Crystal	Space group	Method	Remark	Magnetization M [μ_B/atom]
Na10Be4Si4O17	P-43m, no. 215	DFT (r2SCAN)	-	0.00
GeBrCl	Pnma	r2SCAN+rVV10	-	0.00
Ba3Ir4Pb4	I-43m, no. 217	DFT-PBEsol	-	0.00
Rh3Pb2Se2	R-3m	DFT (r2SCAN)	-	0.00
Cs2AgBiBr6	I4/m, no. 87	r2SCAN+rVV10	-	0.00
Be(N3)Br	P2/c, no. 13	r2SCAN+rVV10	-	0.00
SiP2	P-421m, no. 113	DFT (r2SCAN)	-	0.00
PbB2O3F2	P3, no. 143	DFT (r2SCAN)	-	0.00
PaH2	I4/mmm, no. 139	DFT (r2SCAN)	the magnetic order is undecided	0.13
half-Heusler LiZnP	-	hybrid DFT (HSE06)	-	0.00
Ta2SbS4	P-3m1, no. 164	r2SCAN+rVV10	-	0.00
Li3Sn	P3m1, no. 156	DFT (r2SCAN)	-	0.00
Ba2CdSe3	Pnma, no. 62	r2SCAN+rVV10	-	0.00
Rh3ZnAl2	P-3m1, no. 164	DFT (r2SCAN)	-	0.00
ThRuP	P63/mmc	DFT-PBE	-	0.00
CuReO4	P3121, no. 152	DFT (r2SCAN)	-	0.00
In2TiF6	Fm-3m, no. 225	r2SCAN+rVV10	-	0.00
Ti3SnH2	P42/mmc, no. 131	DFT (r2SCAN)	the magnetic order is undecided	0.22
Li3YN2	P-3m1, no. 164	DFT (r2SCAN)	-	0.00
Li3MgN	P-3m1, no. 164	DFT (r2SCAN)	-	0.00
Li4BaAl	Cmcm, no. 63	DFT (r2SCAN)	-	0.00
NaNbMoO6	P21, no. 4	r2SCANh	-	0.00
MgInCl3	Pm-3m, no. 221	DFT (r2SCAN)	-	0.00
KSnF3	R3c, no. 161	DFT (r2SCAN)	-	0.00